Simulation summary

[binary-encounter-Bethe (BEB) theory on Hartree-Fock orbitals with an ωB97M-V threshold] gaseous NbF5(PMe3), name: pentafluoro(trimethylphosphine)niobium (remark: not checked against measurements): total ionization cross section at an incident electron energy of 12 eV = 0.244 Å², total ionization cross section at an incident electron energy of 15 eV = 0.766 Å², total ionization cross section at an incident electron energy of 20 eV = 3.33 Å², total ionization cross section at an incident electron energy of 30 eV = 9.39 Å², total ionization cross section at an incident electron energy of 50 eV = 15.5 Å², total ionization cross section at an incident electron energy of 70 eV = 17.7 Å²
[r2SCAN+rVV10] Ge(111), with one Cl on each top Ge atom, after adsorbing 0.8 O per nm², 1.25 nm² cell (remark: a rebuilt layer, which a real surface needn't reach; from a provisional projection): bond-averaged O-Ge ICOHP for added O atoms with Ge coordination number 2 = -7.40 eV, mean ICOBI per O–Ge bond, added O with 2 Ge neighbors = 0.79